Calculated properties

## Zr2IrCo (P4/mmm)
GGA-PBEsol results
remark: doubtful
magnetocrystalline anisotropy energy E$_{MCA}$ (positive favors an easy axis): 0.108 meV per atom
MCA energy density (+ easy axis, − easy plane): 1.035 MJ/m³

## CoPd$_{4}$Zn (P4/mmm)
GGA-PBEsol results
remark: doubtful
magnetocrystalline anisotropy energy E$_{MCA}$ (positive favors an easy axis): -0.061 meV per atom

## 1T-VTe$_{2}$ (P$\bar{3}$m1), -0.5% [0001] uniaxial strain
rev-vdW-DF2 results
remark: doubtful
magnetocrystalline anisotropy energy E$_{MCA}$ (positive favors an easy axis): -0.213 meV per atom
MCA energy density (+ easy axis, − easy plane): -1.386 MJ/m³

## RuIrCo (P3m1), P = 8 GPa
GGA-PBEsol results
remark: doubtful
magnetocrystalline anisotropy energy E$_{MCA}$ (positive favors an easy axis): 0.155 meV per atom
MCA energy density (+ easy axis, − easy plane): 1.999 MJ/m³

## MnCr$_{3}$Te$_{4}$ (P$\bar{4}$2m)
GGA-PBEsol results
remark: doubtful
magnetocrystalline anisotropy energy E$_{MCA}$ (positive favors an easy axis): -0.038 meV per atom
MCA energy density (+ easy axis, − easy plane): -0.238 MJ/m³

## Fe$_{3}$InCd$_{2}$ (P4/mmm)
GGA-PBEsol results
remark: doubtful
magnetocrystalline anisotropy energy E$_{MCA}$ (positive favors an easy axis): -0.177 meV per atom

## TaMnIrNi (Pmmm)
GGA-PBEsol results
remark: doubtful
magnetocrystalline anisotropy energy E$_{MCA}$ (positive favors an easy axis): -0.252 meV per atom
MCA energy density (+ easy axis, − easy plane): -3.068 MJ/m³

## LaCo$_{2}$As$_{2}$ (I4/mmm)
GGA-PBEsol results
remark: doubtful
magnetocrystalline anisotropy energy E$_{MCA}$ (positive favors an easy axis): 0.135 meV per atom
MCA energy density (+ easy axis, − easy plane): 1.301 MJ/m³

## CuAl2-type FeSn$_{2}$, -2.4% biaxial strain parallel to (001), zero out-of-plane strain
GGA-PBEsol results
remark: doubtful: differences from other cells or methods may come from unequal k-meshes, smearings or other settings
magnetocrystalline anisotropy energy E$_{MCA}$ (positive favors an easy axis): -0.228 meV per atom
MCA energy density (+ easy axis, − easy plane): -2.117 MJ/m³
M$_{orb}$ for the most magnetic atomic species: 0.034 μB

## NbRuCo$_{4}$ (F$\bar{4}$3m), (111) biaxial strain, ε = +1.5%
DFT-LDA results
remark: doubtful
magnetocrystalline anisotropy energy E$_{MCA}$ (positive favors an easy axis): 0.010 meV per atom
MCA energy density (+ easy axis, − easy plane): 0.133 MJ/m³
M$_{orb}$ for the most magnetic atomic species: 0.061 μB
energy relative to the unstrained structure: 7.070 meV per atom
mean in-plane stress σ$_{∥}$ (positive = tensile): 6.375 GPa

## Co$_{2}$PtMn (Pmmm)
GGA-PBEsol results
remark: not the ground state; doubtful
magnetocrystalline anisotropy energy E$_{MCA}$ (positive favors an easy axis): -0.358 meV per atom
MCA energy density (+ easy axis, − easy plane): -4.965 MJ/m³

## MnFe$_{4}$Co$_{2}$Pt (I4/mmm), at the lattice parameters of MnFe$_{4}$Co$_{2}$Ni
rVV10 results
remark: doubtful
magnetocrystalline anisotropy energy E$_{MCA}$ (positive favors an easy axis): 0.183 meV per atom
MCA energy density (+ easy axis, − easy plane): 2.503 MJ/m³